Relaxed structures from a DFT study of Ti substituting for Cu at the coincidence interface of Al-terminated θ-CuAl2(001) with TiN(001)

They can include metastable forms and reference structures, such as a clean host or a free molecule. Learned potentials proposed many of the starting structures, and made any amorphous part.

A periodic cell (Al48Cu23N32Ti33, net moment 0.5 μB), relaxed in r2SCAN with the first 28 atoms held:
136
Lattice="6.0007 6.0007 0 -6.0007 6.0007 0 0 0 23.5933" pbc="T T T"
N 0.002 0.001 19.098
Ti 1.493 1.511 19.114
N -2.999 3.001 19.098
N 0.002 3.002 19.076
N 3.002 3.002 19.098
Ti -4.49 4.511 19.114
Ti -1.49 4.492 19.114
Ti 1.511 4.511 19.114
N -2.999 6.002 19.076
N 0.002 6.002 19.098
N 3.002 6.002 19.076
Ti -1.508 7.493 19.114
Ti 1.493 7.511 19.114
Ti 4.493 7.493 19.114
N 0.002 9.002 19.076
Ti -1.49 10.494 19.114
Cu 0.002 0.001 21.013
Cu -2.999 3.001 21.013
Cu 3.002 3.002 21.013
Cu 0.002 6.002 21.013
Al 0.997 2.007 22.212
Al -0.994 3.996 22.212
Al -3.994 5.007 22.212
Al 2.007 5.007 22.212
Al -2.004 6.997 22.212
Al 3.997 6.997 22.212
Al 0.997 8.007 22.212
Al -0.994 9.998 22.212
Al -0.953 2.04 0.996
Al 0.952 3.948 0.988
Al -2.049 5.044 0.987
Al 3.951 5.046 0.983
Al 2.051 6.947 0.985
Al -3.952 6.951 0.981
Al -0.953 8.041 0.984
Al 0.953 9.951 0.989
Cu 0.002 5.991 2.191
Cu -3.003 8.995 2.193
Cu 3.002 8.992 2.202
Cu 0 11.995 2.192
Al -2.057 6.935 3.343
Al 0.964 2.025 3.369
Al -0.966 3.958 3.378
Al -3.945 5.047 3.36
Al 2.033 5.024 3.372
Al 3.967 6.955 3.381
Al 0.959 8.026 3.364
Al -0.966 9.96 3.351
Cu -2.987 3.002 4.6
Cu -5.983 6.011 4.585
Cu -0.02 5.975 4.582
Cu -3.018 8.971 4.58
Al -0.96 8.032 5.611
Al 0.942 9.946 5.618
Al 0.936 3.93 5.733
Al 3.949 5.041 5.664
Al 2.064 6.91 5.667
Al -0.935 2.05 5.757
Al -2.059 5.048 5.788
Al -3.954 6.933 5.798
Cu -3.043 3.068 7.041
Cu -0.071 6.012 7.033
Cu -2.983 8.918 7.031
Cu 0.038 11.938 7.039
Al 0.955 2.027 8.14
Al -0.947 3.931 8.145
Al 1.768 4.739 8.19
Al 4.207 7.192 8.183
Al 1.548 7.411 8.237
Al 4.377 4.534 8.273
Al -1.05 7.98 8.28
Al 0.976 9.989 8.287
Ti -3.003 5.978 8.739
Cu 2.999 8.998 9.62
Cu -5.983 5.999 9.65
Cu -0.022 5.987 9.655
Al -1.359 1.635 10.805
Al 1.594 1.598 10.757
Al 1.553 4.403 10.803
Al -4.465 4.531 10.839
Al -1.513 4.502 10.81
Al -1.615 7.572 10.804
Al 1.373 7.617 10.842
Al -1.553 10.409 10.844
N -1.504 1.507 12.745
N -4.492 4.514 12.765
N -1.513 4.514 12.754
N 1.488 4.519 12.781
N 4.509 4.521 12.795
N -4.499 7.489 12.76
N -1.504 7.488 12.775
N 1.501 7.507 12.763
Ti -0.008 0.022 12.854
Ti 0.029 3.005 12.857
Ti 2.988 3.011 12.863
Ti -3.004 6.028 12.887
Ti 0.006 6.001 12.854
Ti 3 5.99 12.86
Ti -0.03 9.009 12.87
Ti 3.009 8.987 12.879
N 0.002 0.005 14.908
Ti -1.502 1.502 14.874
Ti 1.497 1.507 14.896
N -3 3.006 14.915
N -0.002 3.003 14.905
N 3.001 3.004 14.921
Ti -1.496 4.503 14.883
Ti 1.5 4.51 14.894
Ti 4.501 4.506 14.895
N -3.001 6.003 14.903
N -0.002 6.005 14.908
N 3 6.006 14.899
Ti -1.499 7.506 14.897
Ti 1.495 7.505 14.878
N 0.002 9.004 14.911
Ti 1.496 10.503 14.886
Ti 0.002 0.004 17.012
N -1.501 1.501 17.041
N 1.498 1.504 17.046
Ti -2.998 3.002 17.008
Ti -0.002 3.002 17.009
Ti 2.999 3.002 17.016
N -4.499 4.504 17.044
N -1.498 4.501 17.043
N 1.502 4.504 17.046
N 4.502 4.501 17.047
Ti -2.998 6 17.003
Ti 0.001 6 17.013
Ti 3.002 6.002 17.012
N -1.502 7.501 17.047
N 1.498 7.504 17.043
Ti 0.001 9.004 17.01
Cu 3.001 3.003 23.402
Cu 0.002 5.999 23.402
Cu 5.998 6 23.402
Cu 3.001 8.997 23.408

A periodic cell (Al48Cu23N32Ti33), relaxed in r2SCAN with the first 28 atoms held:
136
Lattice="6.0007 6.0007 0 -6.0007 6.0007 0 0 0 23.5933" pbc="T T T"
N 0.002 0.001 19.098
Ti 1.493 1.511 19.114
N -2.999 3.001 19.098
N 0.002 3.002 19.076
N 3.002 3.002 19.098
Ti -4.49 4.511 19.114
Ti -1.49 4.492 19.114
Ti 1.511 4.511 19.114
N -2.999 6.002 19.076
N 0.002 6.002 19.098
N 3.002 6.002 19.076
Ti -1.508 7.493 19.114
Ti 1.493 7.511 19.114
Ti 4.493 7.493 19.114
N 0.002 9.002 19.076
Ti -1.49 10.494 19.114
Cu 0.002 0.001 21.013
Cu -2.999 3.001 21.013
Cu 3.002 3.002 21.013
Cu 0.002 6.002 21.013
Al 0.997 2.007 22.212
Al -0.994 3.996 22.212
Al -3.994 5.007 22.212
Al 2.007 5.007 22.212
Al -2.004 6.997 22.212
Al 3.997 6.997 22.212
Al 0.997 8.007 22.212
Al -0.994 9.998 22.212
Al -0.953 2.045 1.009
Al 0.95 3.955 0.983
Al -2.044 5.044 1.005
Al 3.953 5.052 0.984
Al -3.95 6.954 0.981
Al 2.047 6.961 1.006
Al -0.946 8.047 0.984
Al 0.956 9.956 1.01
Cu -2.998 3.001 2.246
Cu -5.998 6.002 2.184
Cu 0.002 6.001 2.184
Cu -2.998 9.002 2.188
Al 0.963 2.028 3.354
Al -0.95 3.967 3.41
Al -3.962 5.048 3.407
Al 2.029 5.037 3.354
Al -2.027 6.963 3.353
Al 3.964 6.952 3.407
Al 0.953 8.036 3.409
Al -0.96 9.975 3.355
Cu 0.001 0.001 4.58
Cu -2.999 3.001 4.648
Cu 0.001 6.002 4.578
Cu -2.999 9.001 4.551
Al 0.941 3.966 5.742
Al 3.964 5.056 5.741
Al -3.965 6.945 5.742
Al -0.938 8.036 5.741
Al -0.932 2.053 5.81
Al -2.05 5.062 5.809
Al 2.051 6.937 5.807
Al 0.933 9.948 5.808
Cu -2.998 9 6.917
Cu -2.998 2.999 7.046
Cu -0.001 6.001 7.012
Cu 0.001 11.999 7.013
Al 0.892 2.029 8.069
Al 2.027 5.111 8.068
Al -2.032 6.891 8.067
Al -0.888 9.967 8.069
Al -0.969 3.993 8.157
Al -3.99 5.029 8.154
Al 3.99 6.969 8.152
Al 0.977 8.002 8.155
Ti 2.997 3.002 9.388
Cu -0.005 5.999 9.574
Cu 5.997 6.001 9.572
Cu 2.995 8.999 9.568
Al -1.467 1.542 10.797
Al 1.472 1.519 10.819
Al -1.556 4.546 10.795
Al 1.504 4.516 10.819
Al -1.519 7.481 10.817
Al 1.531 7.467 10.799
Al -1.485 10.487 10.818
Al 1.456 10.457 10.798
Ti 2.998 3 12.734
N 1.488 1.496 12.786
N -1.509 4.496 12.767
N 1.49 4.508 12.786
N 4.504 4.508 12.786
Ti -0.005 6.002 12.831
Ti 5.999 6 12.832
N -1.499 7.496 12.786
N 1.501 7.506 12.77
N 4.492 7.507 12.767
N 1.501 10.498 12.768
Ti -0.022 3.007 12.873
Ti -3.006 5.985 12.87
Ti 2.999 6.018 12.872
Ti 0.013 8.997 12.872
Ti 2.997 9.003 12.873
N -0.001 0.001 14.896
Ti 1.509 1.516 14.896
N -3.002 3.002 14.914
N -0.002 3.001 14.902
N 2.999 3.001 14.877
Ti -4.507 4.509 14.887
Ti -1.498 4.505 14.887
Ti 1.514 4.488 14.896
Ti 4.485 4.489 14.895
N -3.001 6.001 14.901
N -0.001 6.001 14.896
N 2.998 6.002 14.901
Ti -1.52 7.514 14.895
Ti 1.494 7.496 14.888
Ti 4.503 7.495 14.886
N -0.001 9.001 14.902
N 1.498 1.503 17.045
Ti -0.002 3.003 17.001
N -4.5 4.504 17.044
N -1.498 4.501 17.045
N 1.501 4.503 17.045
Ti -5.999 6 17.019
Ti -2.997 5.997 17.002
Ti -0.002 6.003 17.02
Ti 3 6.003 17.001
N -1.502 7.501 17.045
N 1.497 7.504 17.045
N 4.499 7.499 17.045
Ti -2.997 8.999 17.02
Ti 0.003 9.002 17.001
Ti 2.998 9.001 17.014
N -1.499 10.501 17.046
Cu 0.001 0.001 23.398
Cu -3 3.002 23.433
Cu 3.002 3.002 23.404
Cu 0.002 6.001 23.398

A slab (Al48Cu23N32Ti33), relaxed in r2SCAN with the first 28 atoms held:
136
Lattice="6.0007 6.0007 0 -6.0007 6.0007 0 0 0 34.26" pbc="T T F"
N 0.001 3.001 12.831
N -2.999 6.002 12.831
N 3.002 6.001 12.831
N 0.001 9.002 12.831
N 0.001 0.001 12.852
Ti 1.492 1.51 12.868
N -2.999 3.001 12.852
N 3.002 3.001 12.852
Ti -4.491 4.51 12.868
Ti -1.49 4.492 12.868
Ti 1.51 4.51 12.868
N 0.001 6.001 12.852
Ti -1.508 7.493 12.868
Ti 1.492 7.511 12.868
Ti 4.493 7.492 12.868
Ti -1.49 10.493 12.868
Cu 0.001 0.001 14.768
Cu -2.999 3.001 14.768
Cu 3.002 3.001 14.768
Cu 0.001 6.001 14.768
Al 0.996 2.006 15.966
Al -0.994 3.996 15.966
Al -3.994 5.006 15.966
Al 2.007 5.006 15.966
Al -2.004 6.997 15.966
Al 3.997 6.996 15.966
Al 0.996 8.007 15.966
Al -0.994 9.997 15.966
N -1.499 1.501 6.492
N 1.501 1.501 6.493
N -4.499 4.501 6.492
N -1.499 4.502 6.493
N 1.501 4.501 6.492
N 4.502 4.501 6.493
N -1.499 7.502 6.492
N 1.501 7.502 6.493
Ti 0.001 0.001 6.656
Ti -3 3.001 6.655
Ti 0.001 3.001 6.654
Ti 3.002 3.001 6.656
Ti -2.999 6.002 6.654
Ti 0.001 6.002 6.655
Ti 3.002 6.001 6.654
Ti 0.001 9.002 6.654
N 0.001 0.001 8.643
N -2.999 3.001 8.643
N 0.001 3.001 8.631
N 3.002 3.001 8.643
N -2.999 6.001 8.631
N 0.001 6.002 8.644
N 3.001 6.002 8.631
N 0.001 9.002 8.631
Ti -1.5 1.501 8.662
Ti 1.501 1.502 8.662
Ti -4.498 4.502 8.662
Ti -1.499 4.5 8.661
Ti 1.502 4.502 8.662
Ti 4.501 4.501 8.662
Ti -1.499 7.501 8.662
Ti 1.502 7.503 8.661
Ti 0.001 3.001 10.745
Ti -2.999 6.002 10.745
Ti 3.002 6.002 10.745
Ti 0.001 9.002 10.745
N 1.499 1.503 10.802
Ti -3 3.002 10.752
Ti 3.002 3.001 10.751
N -4.498 4.503 10.803
N -1.497 4.5 10.802
N 1.503 4.503 10.803
Ti -5.998 6.001 10.752
Ti 0.001 6.002 10.752
N -1.501 7.5 10.802
N 1.5 7.503 10.802
N 4.5 7.5 10.803
N -1.497 10.501 10.803
Cu 0.002 0.002 17.169
Cu -2.998 2.999 17.184
Cu 2.999 3.003 17.171
Cu -0.003 6.005 17.164
Al 3.962 5.045 18.343
Al -3.954 6.96 18.346
Al -0.957 8.057 18.341
Al -0.945 2.05 18.354
Al 0.951 3.965 18.356
Al -2.051 5.047 18.353
Al 2.043 6.958 18.356
Al 0.962 9.961 18.36
Cu -0.014 6.017 19.549
Cu -2.995 2.996 19.59
Cu 2.997 3.012 19.569
Cu -5.994 6.003 19.565
Al 0.959 2.046 20.73
Al 2.014 5.056 20.729
Al 3.957 6.945 20.744
Al -2.045 6.986 20.735
Al 0.938 8.059 20.737
Al -0.962 9.971 20.734
Al -0.958 3.978 20.755
Al -3.951 5.041 20.762
Cu -5.988 6.003 21.948
Cu -0.032 6.039 21.944
Cu -2.984 2.989 21.988
Cu 2.998 3.024 21.964
Al 0.903 3.969 23.067
Al -2.061 5.054 23.14
Al 3.974 5.091 23.105
Al -3.943 6.98 23.123
Al 1.99 7.004 23.115
Al -0.92 2.036 23.157
Al -0.981 8.069 23.163
Al 0.979 9.926 23.183
Cu -5.937 5.964 24.336
Cu 2.973 3.089 24.376
Cu -0.088 6.057 24.378
Cu 3.027 8.951 24.409
Al 2.071 5.276 25.165
Al -0.927 3.95 25.428
Al 0.993 1.986 25.518
Al -3.86 5.012 25.494
Al 4.191 6.969 25.574
Al -2.09 7.078 25.566
Al -0.889 9.921 25.556
Al 1.019 7.961 25.692
Cu -5.822 5.92 26.786
Cu 0.117 5.845 26.94
Cu 3.177 8.786 26.944
Ti 2.744 3.487 26.995
Al 2.456 6.282 27.648
Al -2.136 5.075 27.747
Al -3.854 7.042 27.838
Al -0.963 8.092 27.787
Al 0.209 3.466 27.882
Al 1.225 9.921 27.851
Al -1.217 1.384 28.31
Al 4.675 4.73 28.293

A slab (Al48Cu23N32Ti33), relaxed in r2SCAN with the first 28 atoms held:
136
Lattice="6.0007 6.0007 0 -6.0007 6.0007 0 0 0 34.26" pbc="T T F"
N 0.001 3.001 12.831
N -2.999 6.002 12.831
N 3.002 6.001 12.831
N 0.001 9.002 12.831
N 0.001 0.001 12.852
Ti 1.492 1.51 12.868
N -2.999 3.001 12.852
N 3.002 3.001 12.852
Ti -4.491 4.51 12.868
Ti -1.49 4.492 12.868
Ti 1.51 4.51 12.868
N 0.001 6.001 12.852
Ti -1.508 7.493 12.868
Ti 1.492 7.511 12.868
Ti 4.493 7.492 12.868
Ti -1.49 10.493 12.868
Cu 0.001 0.001 14.768
Cu -2.999 3.001 14.768
Cu 3.002 3.001 14.768
Cu 0.001 6.001 14.768
Al 0.996 2.006 15.966
Al -0.994 3.996 15.966
Al -3.994 5.006 15.966
Al 2.007 5.006 15.966
Al -2.004 6.997 15.966
Al 3.997 6.996 15.966
Al 0.996 8.007 15.966
Al -0.994 9.997 15.966
N -1.499 1.501 6.492
N 1.501 1.501 6.494
N -4.499 4.501 6.492
N -1.499 4.501 6.493
N 1.501 4.501 6.492
N 4.502 4.501 6.494
N -1.499 7.502 6.492
N 1.501 7.501 6.493
Ti 0.001 0.001 6.656
Ti -2.999 3.001 6.655
Ti 0.001 3.001 6.654
Ti 3.002 3.001 6.656
Ti -2.999 6.001 6.654
Ti 0.001 6.002 6.655
Ti 3.002 6.002 6.654
Ti 0.001 9.002 6.654
N 0.001 0.001 8.643
N -2.999 3.001 8.643
N 0.001 3.001 8.631
N 3.002 3.001 8.643
N -2.999 6.001 8.631
N 0.001 6.001 8.644
N 3.001 6.002 8.631
N 0.001 9.002 8.63
Ti -1.5 1.501 8.662
Ti 1.501 1.502 8.662
Ti -4.498 4.501 8.662
Ti -1.499 4.5 8.661
Ti 1.502 4.502 8.662
Ti 4.502 4.5 8.662
Ti -1.499 7.501 8.662
Ti 1.501 7.502 8.661
Ti 0.001 0.001 10.75
Ti 0.001 3.001 10.745
Ti -2.999 6.001 10.745
Ti 3.001 6.002 10.745
Ti 0.002 9.002 10.745
N 1.5 1.503 10.803
Ti -2.999 3.001 10.753
Ti 3.002 3.001 10.75
N -4.498 4.503 10.803
N -1.498 4.499 10.802
N 1.503 4.503 10.803
Ti 0.001 6.001 10.753
N -1.501 7.5 10.803
N 1.5 7.503 10.802
N 4.5 7.5 10.803
N -1.497 10.5 10.803
Cu 0.002 0 17.163
Cu -2.999 3.001 17.177
Cu 3.002 3.001 17.19
Cu 0.002 6.001 17.164
Al -0.945 2.045 18.349
Al -2.043 5.053 18.345
Al 2.046 6.95 18.345
Al 0.948 9.958 18.349
Al 0.953 3.958 18.36
Al 3.96 5.045 18.36
Al -3.957 6.958 18.36
Al -0.951 8.044 18.36
Cu 0.001 0 19.557
Cu -2.999 3.001 19.561
Cu 3.002 3.001 19.602
Cu 0.001 6.001 19.555
Al -0.937 3.966 20.735
Al -3.96 5.062 20.73
Al 3.962 6.941 20.73
Al 0.941 8.037 20.734
Al 0.966 2.025 20.755
Al 2.025 5.036 20.757
Al -2.022 6.967 20.757
Al -0.963 9.977 20.755
Cu -2.999 3.001 21.906
Cu 0.001 0.001 21.959
Cu 3.002 3.001 22.001
Cu 0.001 6.001 21.959
Al -0.91 2.055 23.13
Al -2.05 5.088 23.126
Al 2.053 6.915 23.126
Al 0.913 9.948 23.13
Al 0.974 3.98 23.178
Al 3.98 5.025 23.178
Al -3.977 6.978 23.178
Al -0.971 8.023 23.178
Cu -2.999 3.001 24.216
Cu 3.002 3.001 24.44
Cu -5.999 6.001 24.38
Cu 0.001 6.002 24.381
Al -0.965 3.966 25.44
Al -3.962 5.035 25.44
Al 3.966 6.966 25.439
Al 0.966 8.038 25.439
Al 0.958 2.013 25.584
Al 2.017 5.049 25.58
Al -2.016 6.953 25.579
Al -0.957 9.991 25.586
Cu -2.999 2.998 26.569
Cu -5.996 6.002 26.883
Cu -0.001 6.001 26.885
Ti 3.001 3.001 27.116
Al -1.291 1.905 27.948
Al 0.643 3.803 27.935
Al -1.913 4.712 27.946
Al 3.823 5.343 27.942
Al -3.808 6.653 27.94
Al 1.917 7.279 27.941
Al -0.64 8.202 27.936
Al 1.295 10.095 27.948

A slab (Al48Cu23N32Ti33, net moment 0.2 μB), relaxed in r2SCAN with the first 28 atoms held:
136
Lattice="6.0007 6.0007 0 -6.0007 6.0007 0 0 0 34.26" pbc="T T F"
N 0.001 3.001 12.831
N -2.999 6.002 12.831
N 3.002 6.001 12.831
N 0.001 9.002 12.831
N 0.001 0.001 12.852
Ti 1.492 1.51 12.868
N -2.999 3.001 12.852
N 3.002 3.001 12.852
Ti -4.491 4.51 12.868
Ti -1.49 4.492 12.868
Ti 1.51 4.51 12.868
N 0.001 6.001 12.852
Ti -1.508 7.493 12.868
Ti 1.492 7.511 12.868
Ti 4.493 7.492 12.868
Ti -1.49 10.493 12.868
Cu 0.001 0.001 14.768
Cu -2.999 3.001 14.768
Cu 3.002 3.001 14.768
Cu 0.001 6.001 14.768
Al 0.996 2.006 15.966
Al -0.994 3.996 15.966
Al -3.994 5.006 15.966
Al 2.007 5.006 15.966
Al -2.004 6.997 15.966
Al 3.997 6.996 15.966
Al 0.996 8.007 15.966
Al -0.994 9.997 15.966
Ti 1.506 3.002 4.919
N 1.505 1.585 6.333
N 1.502 4.417 6.329
N -4.5 4.522 6.483
N -1.558 4.517 6.505
N -1.44 7.485 6.506
N 1.502 7.481 6.484
N 4.444 7.485 6.504
N -1.44 10.519 6.507
Ti -0.235 3.002 6.647
Ti -2.986 5.962 6.641
Ti -0.011 6.041 6.641
Ti 3.016 6.042 6.641
Ti -2.766 9 6.649
Ti -0.011 11.962 6.641
Ti 0.074 9.001 6.671
Ti 2.928 9.003 6.672
N 0.005 0.011 8.635
Ti 1.503 1.536 8.592
Ti 1.502 4.468 8.593
N -3.003 6.012 8.622
N 0.005 5.99 8.634
N 2.998 5.991 8.622
N 0.016 9.002 8.642
N -0.012 3.001 8.653
Ti -4.499 4.537 8.676
Ti -1.491 4.514 8.68
Ti 4.496 4.511 8.68
Ti -1.505 7.488 8.679
Ti 1.5 7.467 8.676
Ti 4.508 7.49 8.681
N -2.987 9.002 8.667
N 2.988 9.002 8.654
Ti -5.994 6.001 10.748
Ti -3.004 6.001 10.741
Ti 0.006 6.003 10.748
Ti 2.998 6.002 10.741
Ti 0.008 9.003 10.748
N 1.5 1.505 10.779
Ti 0.006 3.001 10.751
Ti 2.999 3.001 10.762
N -4.498 4.504 10.807
N -1.498 4.499 10.806
N 1.503 4.5 10.779
N -1.5 7.501 10.806
N 1.5 7.502 10.807
N 4.499 7.5 10.804
Ti 2.994 9.001 10.756
N -1.496 10.5 10.804
Cu 0.002 0 17.175
Cu -2.999 3.001 17.179
Cu 0.002 6.001 17.175
Cu -2.999 9.001 17.17
Al 0.954 3.955 18.348
Al 3.957 5.045 18.346
Al -3.954 6.958 18.346
Al -0.95 8.046 18.349
Al -0.954 2.047 18.36
Al -2.045 5.042 18.359
Al 2.048 6.96 18.359
Al 0.956 9.955 18.36
Cu -2.999 3 19.584
Cu -5.999 6.001 19.567
Cu 0.002 6.001 19.569
Cu -2.998 9.001 19.558
Al 0.963 2.039 20.733
Al 2.04 5.037 20.731
Al -2.037 6.964 20.731
Al -0.96 9.963 20.733
Al -0.963 3.961 20.754
Al -3.959 5.036 20.753
Al 3.962 6.966 20.752
Al 0.965 8.04 20.754
Cu 0.002 0 21.949
Cu -2.999 9.001 21.937
Cu -2.999 3 21.992
Cu 0.002 6.001 21.951
Al 0.958 3.952 23.132
Al 3.952 5.045 23.131
Al -3.949 6.957 23.131
Al -0.955 8.049 23.132
Al -0.967 2.044 23.171
Al -2.041 5.031 23.171
Al 2.044 6.971 23.171
Al 0.969 9.958 23.171
Cu -5.999 6.001 24.34
Cu 0.002 6.001 24.342
Cu -2.999 3.001 24.425
Cu -2.999 9.001 24.361
Al 0.939 2.08 25.412
Al 2.085 5.063 25.409
Al -2.082 6.939 25.409
Al -0.936 9.922 25.413
Al -0.961 3.993 25.565
Al -3.989 5.039 25.558
Al 3.992 6.963 25.558
Al 0.964 8.008 25.565
Cu -5.999 6.001 26.824
Cu 0.001 6.001 26.827
Cu -2.999 3 26.949
Al -0.744 2.177 27.728
Al 1.221 3.953 27.704
Al 3.96 4.774 27.711
Al -2.182 5.262 27.729
Al 2.185 6.739 27.729
Al -3.957 7.228 27.711
Al -1.217 8.049 27.705
Al 0.747 9.825 27.729

A slab (Al48Cu23N32Ti33, net moment 1.7 μB), relaxed in r2SCAN with the first 28 atoms held:
136
Lattice="6.0007 6.0007 0 -6.0007 6.0007 0 0 0 34.26" pbc="T T F"
N 0.001 3.001 12.831
N -2.999 6.002 12.831
N 3.002 6.001 12.831
N 0.001 9.002 12.831
N 0.001 0.001 12.852
Ti 1.492 1.51 12.868
N -2.999 3.001 12.852
N 3.002 3.001 12.852
Ti -4.491 4.51 12.868
Ti -1.49 4.492 12.868
Ti 1.51 4.51 12.868
N 0.001 6.001 12.852
Ti -1.508 7.493 12.868
Ti 1.492 7.511 12.868
Ti 4.493 7.492 12.868
Ti -1.49 10.493 12.868
Cu 0.001 0.001 14.768
Cu -2.999 3.001 14.768
Cu 3.002 3.001 14.768
Cu 0.001 6.001 14.768
Al 0.996 2.006 15.966
Al -0.994 3.996 15.966
Al -3.994 5.006 15.966
Al 2.007 5.006 15.966
Al -2.004 6.997 15.966
Al 3.997 6.996 15.966
Al 0.996 8.007 15.966
Al -0.994 9.997 15.966
Ti 1.502 4.502 4.621
N -1.498 1.501 6.484
N -4.499 4.502 6.497
N -1.525 4.501 6.518
N 1.501 4.501 6.498
N -4.5 7.477 6.517
N -1.498 7.502 6.483
N 1.502 7.527 6.517
N -1.472 10.503 6.517
Ti -0.058 2.943 6.606
Ti -0.057 6.059 6.602
Ti 3.062 6.061 6.606
Ti -2.94 8.945 6.601
Ti -3.024 3.026 6.667
Ti -5.974 5.977 6.667
Ti -3.023 5.978 6.666
Ti 0.026 9.026 6.666
N -3.001 3.003 8.65
N 0.002 3.001 8.623
N 3.002 3.002 8.635
Ti 1.503 4.502 8.554
N -5.997 6 8.649
N -3 6.001 8.637
N 0.002 6.001 8.635
N 3.002 6.001 8.623
N 0.003 9.004 8.636
Ti -1.5 1.5 8.672
Ti 1.502 1.542 8.662
Ti -4.498 4.503 8.687
Ti -1.459 4.501 8.662
Ti 4.462 4.5 8.662
Ti -1.5 7.501 8.667
Ti 1.502 7.462 8.662
Ti -3.004 5.997 10.746
Ti 0.006 9.008 10.746
N 1.5 1.502 10.802
Ti -3.004 3.007 10.754
Ti -0.003 2.997 10.751
N -4.497 4.503 10.812
N -1.498 4.5 10.802
N 1.503 4.503 10.786
Ti -5.994 5.996 10.755
Ti -0.003 6.005 10.762
Ti 3.007 6.006 10.751
N -1.5 7.501 10.799
N 1.5 7.504 10.803
N 4.5 7.5 10.799
Ti -2.994 8.998 10.762
N -1.496 10.5 10.802
Cu -2.999 3.001 17.179
Cu 3.002 3.001 17.17
Cu -5.999 6.001 17.175
Cu 0.001 6.002 17.175
Al 0.953 3.955 18.349
Al 3.956 5.045 18.346
Al -3.954 6.957 18.346
Al -0.951 8.047 18.348
Al -0.954 2.047 18.36
Al -2.046 5.042 18.359
Al 2.048 6.96 18.359
Al 0.956 9.956 18.361
Cu 0.001 0 19.567
Cu -2.999 3.001 19.584
Cu 3.001 3 19.558
Cu 0.001 6.001 19.568
Al 0.962 2.039 20.734
Al 2.039 5.037 20.73
Al -2.038 6.964 20.731
Al -0.96 9.963 20.734
Al -0.963 3.962 20.754
Al -3.96 5.036 20.753
Al 3.961 6.966 20.751
Al 0.965 8.041 20.754
Cu 0 0.001 21.949
Cu 3.001 3.001 21.938
Cu -2.999 3 21.992
Cu 0.001 6.001 21.951
Al 0.957 3.952 23.132
Al 3.952 5.045 23.132
Al -3.95 6.957 23.132
Al -0.955 8.05 23.132
Al -0.967 2.044 23.172
Al -2.041 5.031 23.171
Al 2.043 6.971 23.171
Al 0.969 9.959 23.172
Cu 0.001 0 24.34
Cu 0 6.001 24.342
Cu -3 3.001 24.424
Cu 3.001 3.001 24.361
Al 0.938 2.08 25.413
Al 2.084 5.063 25.409
Al -2.083 6.939 25.409
Al -0.937 9.922 25.413
Al -0.962 3.994 25.565
Al -3.99 5.039 25.558
Al 3.991 6.963 25.558
Al 0.963 8.008 25.565
Cu 0 0 26.824
Cu 0.001 6.001 26.827
Cu -3 3.001 26.949
Al -0.745 2.176 27.73
Al 1.219 3.953 27.705
Al 3.96 4.774 27.712
Al -2.183 5.263 27.729
Al 2.184 6.74 27.729
Al -3.959 7.228 27.713
Al -1.218 8.049 27.705
Al 0.746 9.825 27.729
